First-principles data

## substitutional Sb on the W site in amorphous Ni₅₅W₄₅, mean of the per-site values
RPBE on r2SCAN geometries results
remark: not checked against measurements; a learned potential made the glass; only 1 site gave a value
substitution energy (against bulk Sb and bulk W): 0.75 eV

## B4 zinc(II) oxide, nearest-neighbor Ag_Zn–Si_Zn pair, charge +2, spin 1/2, about C1 symmetry, nucleus: Zn with 4 O at 1.96 to 1.98 Å, 3.1 Å from the atom with the most spin
PBEsol on HSE06 geometries results
remark: the isotropic part lacks core polarization
isotropic ⁶⁷Zn hyperfine coupling a: -5.18 MHz
axial ⁶⁷Zn hyperfine coupling b (A∥ = a + 2b): -1.98 MHz

## amorphous ternary oxide containing indium and zinc in a mole ratio of 1 to 5, O atom (neighbours Zn at 1.86 Å (which has 4 O), Zn at 1.90 Å (4 O), Zn at 1.91 Å (5 O)), defect-free quenched model 6 in its rearranged, lower-energy state, convolved with a 1 eV broadening function, energy axis calibrated on the observed ZnO peak
LAK with a full core hole on r2SCAN geometries results
remark: not checked against measurements; a learned potential made the glass
peak cross-section of the O K-edge absorption (1st of 4 peaks): 0.89 Mb
peak cross-section of the O K-edge absorption (2nd of 4 peaks): 0.72 Mb
peak cross-section of the O K-edge absorption (3rd of 4 peaks): 0.68 Mb
peak cross-section of the O K-edge absorption (4th of 4 peaks): 0.43 Mb

## adsorbed C₂H₅ on Ir(111) bearing 1.9 preadsorbed 1,1,1,5,5,5-hexafluoroacetylacetonate (hfac) groups per nm², 1.61 nm² cell, hfac: hexafluoroacetylacetonate
optB88-vdW//rev-vdW-DF2 results
remark: the same calculation in rev-vdW-DF2 missed its lab check on clean surfaces; the clean surface's cell may differ in width
change in adsorption energy from the clean surface (positive if weaker): -0.04 eV

## ordered Hf₀.₅Zr₀.₅O₂ (Pc, monoclinic), nearest-neighbor Al_Hf–Y_Hf pair, polar orthorhombic phase, Hf and Zr in alternate (001) planes, charge -1, spin 1/2, about C1 symmetry, nucleus: Zr with 7 O at 2.02 to 2.33 Å, 2.33 Å from the atom with the most spin
HSE06 hybrid DFT results
remark: this charge is never the stable one; the isotropic part is numerically unsure by about 3 MHz; the isotropic part lacks core polarization
isotropic ⁹¹Zr hyperfine coupling a: 5.36 MHz

## nickel monosilicide (NiSi) (Pnma, orthorhombic), randomly distributed substitutional Zn on Si sites, c = 12.0/100 per lattice site, or 24% relative to Si sites only
LDA on PBEsol geometries results
remark: a cell changed shape, which a film might not allow
density of states at the Fermi level: 0.29 states/(eV atom)

## t-hafnium dioxide, Coᵢ center
r2SCAN with HSE06 band edges results
remark: a lower state may be missing; less sure for a partly filled d or f shell; an unsure finite-size correction; the host's gap may be too narrow
transition level above valence band (+7/+6): 0.74 eV
transition level below conduction band (+7/+6): 5.63 eV

## bare (0001) face of alpha-phase Al₂O₃, reaction Al* + B(CH3)3(g) → [1 B in Al's place]* + Al(CH3)3(g) at a top Al atom (originally bonded to 3 O), 1.37 nm^2 surface supercell
ωB97M-V//r2SCAN+rVV10 results
remark: not checked against measurements
reaction energy of the conversion: 0.84 eV

## Si on C's site near the interface of nitrided SiO2 on the polar faces of 4H-SiC, 5.8 Å into the 4H-SiC from interface 2, the C face, (000-1), of 4H-SiC against nitrided SiO2, at a site bonded to 4 Si
TASK results
remark: one site in one model; the same calculation in HSE06 missed its lab check
transition level above valence band of 4H-SiC (+1/0): 0.12 eV

## hafnium diboride (HfB₂) (P6/mmm, hexagonal), interstitial Ir diffusion
optB86b-vdW on r2SCAN geometries results
remark: not checked against measurements
migration barrier (within the (001) plane): 3.99 eV
upper bound on the migration barrier (in all three dimensions): 4.49 eV
energy of the true interstitial above the lowest form, where it takes a host atom's site: 3.64 eV
migration barrier as a true interstitial, never resting on a host atom's site: 0.35 eV

## Zn at the coincidence-site interface formed by Cu(111) and 3C-SiC(1̄1̄1̄) with C termination, substitutional on Cu (0.9 Å from the interface plane, one solute per 0.72 nm²), 13:9 commensurate cells, misorientation 13.9°, SiC strains -1.4% and -1.4%
r2SCAN meta-GGA results
remark: not checked against measurements; an idealized interface, with no sites tried inside the SiC
segregation energy from a substitutional site in bulk Cu (negative if bound): -0.07 eV

## bare β-Ga₂O₃(010), reaction NH3 → NH2* + H* (dissociative adsorption), periodic surface cell, 1.37 nm²
transition-state theory on ωB97M-V//r2SCAN+rVV10 results
remark: r2SCAN+rVV10 missed its lab check on barriers
log10 of the rate constant of crossing the barrier in s⁻¹ (from the adsorbed state, 100 °C): 3.8
log10 of the rate constant of crossing the barrier in s⁻¹ (from the adsorbed state, 200 °C): 5.6
log10 of the rate constant of crossing the barrier in s⁻¹ (from the adsorbed state, 300 °C): 6.8
log10 of the rate constant of crossing the barrier in s⁻¹ (from the adsorbed state, 400 °C): 7.7

## the reaction RuCp2* → Ru(cyclo[CCHCHCHCH])(Cp)* + H* on Ru(0001) precovered with 7.5 CO per nm², 1.59 nm² cell
optB88-vdW//rev-vdW-DF2 results
remark: the same calculation in rev-vdW-DF2 missed its lab check on clean surfaces' barriers
activation barrier from the adsorbed reactant: 0.48 eV
energy of the transition state less that on the clean surface, both relative to the gas: -0.18 eV

## hydroxylated m-ZrO₂(1̄11) (4.5 μ-OH per nm²), band of the Zr-O stretch of O bonded to Hf and Zr (mixed with the antisymmetric Zr-O stretch of O bonded to Hf and three Zr; one mode per cell) at the reacting site before the step O-HfCl3* + H2O → O-HfCl2(OH)* + HCl (earlier: HfCl4 binds at O-H and loses Cl as HCl), supercell cross-section 1.3 nm²
r2SCAN+rVV10 results
mean length of the stretching bonds: 2.011 Å
Cartesian force constant between the bond's two atoms (along the bond): 10.9 eV/Å²

## amorphous SiO₂ with 4.1 OH/nm², band of the Si-O stretch of OH bonded to Si (the higher in wavenumber of 2 such; 2 modes per cell) at the reacting site after the step O-H* + SiMe3(NMe2) → O-SiMe2(NMe2)* + CH4, supercell cross-section 1.5 nm²
DFT (PBEsol) results
remark: not checked against measurements; one small patch, and a learned potential made the glass; the product may have lower forms
infrared intensity (per cell, field normal to the surface): 86 km/mol

## aqueous cleavage of the Si-Si bond of Si(OH)3-SiH2CH3 (a cluster model of carbon-doped silicon) by water, pure water, 3 explicit water molecules added, via the associative pathway
PBE0-D3(BJ)/SMD//B3LYP-D4 results
remark: this method missed its lab check
Gibbs energy barrier at 25 °C (largest rise from the reactants or any minimum reached first): 120.2 kJ/mol
log10 of the Eyring rate per bond in s⁻¹ (25 °C, in pure water): -8.3

## cubic gallium(III) arsenide, nearest-neighbor B_Ga–V_As pair, net spin moment: 0 μB for charge +1, 1 μB for charge 0, metastable defect configuration for charge 0
HISS results
mass-weighted displacement ΔQ between the charge states (+1/0): 1.60 amu^½ Å
largest displacement of an atom between the charge states (+1/0): 0.19 Å

## gas-phase reaction CH2CNCCH → CH2CN + CHC
a collision-limit estimate on CCSD(T)//PBE0-D3(BJ) with Lindemann falloff results
remark: not checked against measurements
log10 of an upper bound on the rate constant in s⁻¹ (300 °C, in 100 Pa of N2): -12.8

## the reaction SiH2Cl2* → SiH2Cl* + Cl* on Si-terminated TaSi2(10-12) precovered with 7.9 CH3O per nm², 1.53 nm² cell
RPBE//rev-vdW-DF2 results
remark: the layer has a lower arrangement that the search missed; the saddle has no imaginary mode on a rigid slab; the surface itself rearranges; counts from the reactant's rearranged layer; the top may be too high, as its layer is in a higher form than the reactant's; the search may have missed a lower arrangement of the layer; may include a further rebuilding of the surface; a lower path, on which other bonds change too, may exist; the barrier may be too low, as DFT didn't follow the whole path
energy of the transition state relative to the gas-phase reactant: 2.43 eV

## β-Si3N4(0001) with 6.0 OH and 6.0 NH per nm², one impact of a neutral 50 eV Ar atom, incident along the normal, aimed at a point 0.1 Å from the highest Si atom, on a line that passes 0.96 Å from O 1.2 Å above the top and 1.84 Å from H 1.1 Å above the top, slab at 0 K, depths below the host's highest atom, negative above it
r2SCAN molecular dynamics results
remark: one trajectory, not a mean
kinetic energy of the slab (at 39.1 fs): 21.40 eV
kinetic energy of the slab (at 73.5 fs): 16.06 eV
kinetic energy of the slab (at 89.3 fs): 17.74 eV
kinetic energy of the slab (at 104.4 fs): 18.09 eV
kinetic energy of the slab (at 134.1 fs): 17.15 eV
kinetic energy of the slab (at 174.9 fs): 11.50 eV

## product complex of the gas-phase protolysis Nb(N(CH3)2)5 + CH3CH(CH3)OH → Nb(CH3CH(CH3)O)(N(CH3)2)4 + HN(CH3)2, calculated as a singlet
r2SCAN-D4//ωB97X-D3(BJ) results
remark: not checked against measurements
enthalpy at 298 K relative to the separated reactants: -101.4 kJ/mol

## H-Ge(110) surface with each top Ge atom singly terminated, etch step (*Ge)(*GeH)2Ge(OCH3) + HCl(g) → (*Ge)(*GeH)GeCl(OCH3) + *GeH2 (HCl breaking the Ge-Ge chain bond), supercell cross-section 1.36 nm²
rev-vdW-DF2//r2SCAN+rVV10 results
remark: not checked against measurements
adsorption energy before reaction (negative if bound): -0.35 eV
reaction energy (from the separated reactants to the product): 0.55 eV

## osmium (Os) (P6₃/mmc, hexagonal), freestanding 3.01 nm thick membrane with (112̄0) surface orientation, made, thickness of 22 atomic planes
r2SCAN meta-GGA results
remark: not checked against measurements; magnetic here, unlike the bulk, perhaps spuriously
excess energy over the bulk crystal (0 K): 0.254 eV/atom
excess energy per nominal surface area (0 K): 4.37 J/m²

## dissociation of adsorbed CH₃C(O)₂CHC(CH)O into adsorbed CH₃C(O)₂CHC(C)O and H on Rh(100)
optB88-vdW//rev-vdW-DF2 results
remark: the same calculation in rev-vdW-DF2 missed its lab check
activation barrier from the adsorbed reactant: 0.77 eV

## the reaction MoO2Br2* + Si* → MoO2Br* + SiBr* on Si-terminated Mo3Si(110) precovered with 8.9 Si per nm², 1.35 nm² cell
RPBE//rev-vdW-DF2 results
remark: the surface itself rearranges; only an estimate, as no saddle converged
activation barrier from the separately adsorbed reactants: 0.09 eV
energy of the transition state less that on the clean surface, both relative to the gas: 0.01 eV

## carborundum (SiC) (F4̄3m, cubic), Si-site Ta in the core of the 30° Si-core Shockley partial, Burgers vector 1/6⟨112⟩, line along ⟨110⟩, glide plane (111), core structure: glide set, with its core atoms paired along the line, one defect per 12.3 Å of line
r2SCAN meta-GGA results
remark: this method missed its lab check in Si
binding energy to the dislocation (positive if they attract, charge +1): 0.71 eV

## (Zn, Ti) co-doped layered hexagonal GaN with 8.33% Zn and 8.33% Ti on the cation sites, layers held flat, +2% biaxial strain relative to the wurtzite phase's (0001) plane, one Ga₄₀Zn₄Ti₄N₄₈ SQS cell
DFT-LDA results
remark: not checked against measurements
lattice constant a: 3.233 Å
lattice constant c: 4.764 Å

## reaction TiCpCl3* + H* → TiCpCl2* + HCl* on Si/Ti-terminated Ti5Si3(0001)
rev-vdW-DF2 results
remark: this method puts whole depositions too far uphill; the program warned about an electronic state; an adsorbate's ring lies on the surface, and has nearly left its metal
reaction energy (each species adsorbed separately): 1.06 eV

## bare hexagonal La2O3(0001), ordered monolayer of the thiol C4H10S (R-SH → RS* + H*, R = butyl, H* on a surface anion), 3.74 molecules per nm², 2 per cell
r2SCAN+rVV10 on rev-vdW-DF2 geometries results
remark: not checked against measurements; includes a rearrangement of the surface
reaction energy per molecule (from the uncoated surface and the gas, negative if favourable): -1.85 eV

## amorphous Ga-Zn oxide (Ga:Zn = 2:1), O atom (neighbours Ga at 1.81 Å (which has 4 O), Zn at 1.93 Å (4 O), Zn at 1.95 Å (4 O)), defect-free, quenched sample 7
r2SCAN meta-GGA results
remark: not checked against measurements; a learned potential made the glass
initial-state O 1s binding-energy shift (relative to its element's mean in the defect-free film): -0.83 eV

## Y-doped BaTiO₃ perovskite with 1 Y on Ti sites and 1 interstitial hydrogen per 8 f.u., most stable configuration found, fully relaxed cell, P1 symmetry
DD-PBE0 on r2SCAN+rVV10 geometries results
remark: not checked against measurements
theoretical band gap: 4.19 eV

## palladium substituting for a single nickel atom 0.7 Å beneath the nickel-terminated (100) surface of delta-Ni₂Si, indices refer to a cell with b < a < c
BEEF-vdW on rescaled rev-vdW-DF2 geometries results
remark: the same calculation in rev-vdW-DF2 missed its lab check on pure metals; the clean slab may be magnetic
substitution energy (Pd taken from solid Pd, Ni returned to ferromagnetic solid Ni): -0.23 eV